First-principles data

Within r²SCAN, a dilute S solute in beta-brass (CuZn) [Pm-3m] (remark: it replaces Zn) is found to have a ΔH_sol at saturation of 2.87 eV and a ΔV of 3.7 Å³ per solute atom.
Within r²SCAN, an isolated Au impurity in epsilon-FeSi [P2₁3, no. 198] (remark: it replaces Fe) is found to have a ΔH_sol at saturation of 1.64 eV and a ΔV of 8.6 Å³ per solute atom.
An isolated Ge impurity in epsilon-Cu₃Sn [Pmmn, no. 59] was studied in r²SCAN (remark: it replaces Sn), where its ΔH_sol at saturation equals 0.11 eV and its ΔV equals -6.1 Å³ per solute atom.
Within r²SCAN, an isolated S impurity in Co1 Ni1 Si4 [P4/mmm, no. 123] (remark: it replaces Si) is found to have a ΔH_sol at saturation of 2.12 eV and a ΔV of 2.9 Å³ per solute atom.
An isolated Zr impurity in beta1-Cu₃Al [Fm3̄m, no. 225] was studied in r²SCAN (remark: it replaces Al), where its ΔH_sol at saturation equals 1.60 eV and its ΔV equals 9.5 Å³ per solute atom.
An isolated Sr impurity in Ba2 Ir3 O9 [I23, no. 197] was studied in r²SCAN (remark: it replaces Ba), where its ΔH_sol at saturation equals 0.29 eV and its ΔV equals -2.0 Å³ per solute atom.
Dilute O_B in AlB2-type ScB₂ [P6/mmm, no. 191] was studied in r²SCAN, where its ΔH_sol at saturation equals 4.24 eV, its ΔV equals 2.0 Å³ per solute atom and its E_bind of the solute with its most strongly bound neighboring vacancy equals 2.17 eV.
Within r²SCAN+rVV10, an isolated Mn impurity in Hg1 Te1 [F4̄3m, no. 216] (remark: it replaces Hg) is found to have a ΔH_sol at saturation of 0.12 eV, a ΔV of -8.2 Å³ per solute atom and a magnetic moment m of the solute of 4.4 Bohr magnetons.
Within r²SCAN, an isolated Mn impurity in D022 TiAl₃ (remark: it replaces Ti) is found to have a ΔH_sol at saturation of 0.38 eV, a ΔV of -3.7 Å³ per solute atom and a magnetic moment m of the solute of 3.1 Bohr magnetons.
A dilute W solute in Mo2N [I41/amd] was studied in r²SCAN (remark: it replaces Mo), where its ΔH_sol at saturation equals 0.24 eV and its ΔV equals 0.3 Å³ per solute atom.
Within r²SCAN, dilute Zr_W in zeta-Fe2N-type W₂C is found to have a ΔH_sol at saturation of 0.34 eV and a ΔV of 4.7 Å³ per solute atom.
An isolated Ge impurity in O3 Os1 Pb1 [Fd3̄m, no. 227] was studied in r²SCAN (remark: it replaces Os), where its ΔH_sol at saturation equals 0.38 eV and its ΔV equals -3.3 Å³ per solute atom.